First-principles data

Crystal & Space group & System & Theory & Remark & Result \\
\hline
cubic Mg7Sn & No. 225 & - & DFT-LDA & doubtful: the k-mesh, or the interpolation on it, may be too coarse & density of states within about 0.2 eV of the Fermi energy 0.453 states/eV per atom \\
hexagonal Zr4GaO2S & No. 187 & - & DFT (PBEsol) & - & density of states within about 0.2 eV of the Fermi energy 0.587 states/eV per atom; GH 80.76 GPa; isotropic Young's modulus in the Voigt–Reuss–Hill (VRH) scheme 208.6 GPa; second-order elastic constant C11 248.8 GPa; second-order elastic constant C12 104.5 GPa; second-order elastic constant C13 136.5 GPa \\
tetragonal LaNi2P2 & No. 139 & - & r2SCAN meta-GGA & - & density of states within about 0.2 eV of the Fermi energy 0.356 states/eV per atom \\
TiPt2In & Fm-3m & on the lattice of TiNi2In & GAM & - & density of states within about 0.2 eV of the Fermi energy 0.807 states/eV per atom; Fermi velocity averaged over the Fermi surface 3.388 10⁵ m/s \\